DFT results

triclinic Zr2Ti3CrN6 in P-1, substitutional lead on the zirconium site, 1 out of 4
functional: r2SCAN
a: 3.116 Å
b-axis lattice constant: 5.401 Å
cell length c: 8.198 Å
average distance from the dopant site to its 6 nearest neighbors: 2.405 Å
per-atom volume change ΔV/V0: 3.686 %